When Cd6BeCoCr16S32 (space group P3m1) (transition: Curie) is calculated with r2SCAN fit to orders, the mean-field Curie temperature by the fit to orders is 531 K, the Curie-Weiss temperature by the fit to orders is 125 K, the magnon bandwidth by the fit to orders is 151 meV and the spin-wave stiffness by the fit to orders is 127 meV Å².
We ran r2SCAN fit to orders on Cd3CoCr8S16 (space group P63mc) (transition: Curie) and found that its mean-field Curie temperature by the fit to orders is 531 K, its Curie-Weiss temperature by the fit to orders is 1 K, its magnon bandwidth by the fit to orders is 149 meV and its spin-wave stiffness by the fit to orders is 195 meV Å².
We ran r2SCAN+U fit to orders on Fe11Ti4O20 (space group C2/c) (transition: Curie) and found that its mean-field Curie temperature by the fit to orders is 434 K, its Curie-Weiss temperature by the fit to orders is -148 K, its magnon bandwidth by the fit to orders is 99 meV and its spin-wave stiffness by the fit to orders is 50 meV Å².